Computed values

Crystal & Symmetry & Functional & Result \\
\hline
MnTl3O6 & R-3, rhombohedral & r²SCAN & average Tl Bader charge 1.54 e; average Mn Bader charge 1.90 e; average O Bader charge -1.09 e \\
TlPd2Ba6Br3 & C2/m, monoclinic & r2SCAN+rVV10 & Fermi-level DOS including spin-orbit effects 0.52 per eV per atom \\
Ni6MnV & P4/mmm, tetragonal & r²SCAN & CIELAB lightness L* 86; CIELAB a* 1; colour coordinate b* 0.00; C* (CIELAB color) 1 \\
AlCu2Mg2 & Immm, orthorhombic & r²SCAN & ε″ (interband, 3 eV) 9.8; ε″ (interband, 5 eV) 3.5 \\